{"formula": "zirconium oxide (Zr3O)", "sg": "P6_322", "xc": "rSCAN", "near-Fermi-level density of states (DOS, window half-width ≈ 0.4 eV) [states/eV per atom]": 0.632}
{"formula": "intermetallic RuNiAl2", "sg": "P4mm", "xc": "DFT-PBEsol", "near-Fermi-level density of states (DOS, window half-width ≈ 0.4 eV) [states/eV per atom]": 0.466}
{"formula": "intermetallic TiMo", "sg": "Pm-3m", "case": "Zr_Ti, 1 out of 16", "xc": "DFT-PBEsol", "near-Fermi-level density of states (DOS, window half-width ≈ 0.4 eV) [states/eV per atom]": 1.447}
{"formula": "D03 Cu3Al", "sg": "Fm-3m", "xc": "DFT (LDA)", "remark": "doubtful: the k-mesh, or the interpolation on it, may be too coarse", "near-Fermi-level density of states (DOS, window half-width ≈ 0.4 eV) [states/eV per atom]": 0.265}
{"formula": "Hf3W3C5", "sg": "Cm", "case": "Ta substituting for Hf (site 1 of 2), 16.7% Ta", "xc": "revPBE", "near-Fermi-level density of states (DOS, window half-width ≈ 0.4 eV) [states/eV per atom]": 0.356}
{"formula": "Hf4Nb2CN5", "sg": "P-3m1", "xc": "DFT-PBE", "near-Fermi-level density of states (DOS, window half-width ≈ 0.4 eV) [states/eV per atom]": 0.242}
{"formula": "titanium niobium silicide (TiNbSi4)", "sg": "F222", "case": "Zr_Ti, 1 out of 6", "xc": "DFT-r2SCAN", "near-Fermi-level density of states (DOS, window half-width ≈ 0.4 eV) [states/eV per atom]": 0.255}
{"formula": "niobium tungsten sulfide (NbW3S8)", "sg": "Pmm2", "case": "Te_S (site 3 of 4), 1 out of 16", "xc": "DFT (LDA)", "near-Fermi-level density of states (DOS, window half-width ≈ 0.4 eV) [states/eV per atom]": 0.250}
{"formula": "zirconium platinum silicide (ZrPtSi2)", "sg": "Pmc2_1", "case": "Va_Pt^×, 32 atoms/cell", "xc": "DFT-PBEsol", "near-Fermi-level density of states (DOS, window half-width ≈ 0.4 eV) [states/eV per atom]": 0.469}
{"formula": "ε-FeSi-type nickel monosilicide", "case": "Cu_Ni, 25% Cu substitution", "xc": "rSCAN", "near-Fermi-level density of states (DOS, window half-width ≈ 0.4 eV) [states/eV per atom]": 0.393}
{"formula": "titanium nickel silicide (TiNiSi2)", "sg": "P4/mmm", "case": "Zr_Ti, 12.5% Zr substitution", "xc": "DFT-PBEsol", "near-Fermi-level density of states (DOS, window half-width ≈ 0.4 eV) [states/eV per atom]": 0.499}
{"formula": "trichromium silicide", "sg": "Fm-3m", "case": "Ni_Cr (next to 4 Cr and 4 Si), 1 out of 24", "xc": "DFT-PBEsol", "remark": "doubtful", "near-Fermi-level density of states (DOS, window half-width ≈ 0.4 eV) [states/eV per atom]": 0.889, "spin polarization ratio near the Fermi energy [%]": -10.78, "M_tot per cell [μ_B]": 7.632, "max. atomic spin moment ms [μ_B]": 0.931}
{"formula": "zirconium tin selenide (ZrSnSe4)", "sg": "Imma", "xc": "rSCAN", "near-Fermi-level density of states (DOS, window half-width ≈ 0.4 eV) [states/eV per atom]": 0.190}
{"formula": "platinum digermanide", "sg": "Pnnm", "xc": "DFT (LDA)", "near-Fermi-level density of states (DOS, window half-width ≈ 0.4 eV) [states/eV per atom]": 0.390}
{"formula": "hafnium tungsten niobium oxide (HfW2NbO8)", "sg": "P2/m", "xc": "WC", "near-Fermi-level density of states (DOS, window half-width ≈ 0.4 eV) [states/eV per atom]": 0.442}
{"formula": "titanium tantalum silicide (TiTaSi2)", "sg": "P-6m2", "case": "Va_Si^×, 36 atoms/cell", "xc": "DFT-PBEsol", "near-Fermi-level density of states (DOS, window half-width ≈ 0.4 eV) [states/eV per atom]": 0.582}
{"formula": "MoGe2", "sg": "Pnma", "xc": "PBEsol+SOC", "near-Fermi-level density of states (DOS, window half-width ≈ 0.4 eV) [states/eV per atom]": 0.143}
{"formula": "K2NiF4-type distrontium ruthenate", "xc": "PBEsol+U", "near-Fermi-level density of states (DOS, window half-width ≈ 0.4 eV) [states/eV per atom]": 0.488}
{"formula": "scandium tantalum lead germanide (ScTaPb2Ge2)", "sg": "C2", "xc": "DFT (LDA)", "near-Fermi-level density of states (DOS, window half-width ≈ 0.4 eV) [states/eV per atom]": 0.487}
{"formula": "PdTeSe", "sg": "P3m1", "xc": "PBE+D3(BJ)", "near-Fermi-level density of states (DOS, window half-width ≈ 0.4 eV) [states/eV per atom]": 0.474}
{"formula": "TiNb5C3N3", "sg": "Cm", "xc": "DFT-PBE", "near-Fermi-level density of states (DOS, window half-width ≈ 0.4 eV) [states/eV per atom]": 0.395, "arithmetic mean of the Voigt and Reuss shear moduli [GPa]": 171.5, "Young's modulus (Voigt–Reuss–Hill average) [GPa]": 428.5, "Hill-averaged Poisson ratio": 0.249}
{"formula": "Si5Ge3Sn2", "sg": "R3m", "xc": "DFT-PBEsol", "near-Fermi-level density of states (DOS, window half-width ≈ 0.4 eV) [states/eV per atom]": 0.080}
{"formula": "VW2SiGe5", "sg": "Cm", "xc": "DFT-PBEsol", "near-Fermi-level density of states (DOS, window half-width ≈ 0.4 eV) [states/eV per atom]": 0.325, "alloy formation enthalpy from the C2/m parent compounds VW2Si6 and VW2Ge6 [meV atom⁻¹]": 11.96}
{"formula": "GaAl5N3As3", "sg": "P3m1", "case": "Hg_Al (site 5 of 5), 20% Hg substitution", "xc": "DFT (LDA)", "near-Fermi-level density of states (DOS, window half-width ≈ 0.4 eV) [states/eV per atom]": 0.169}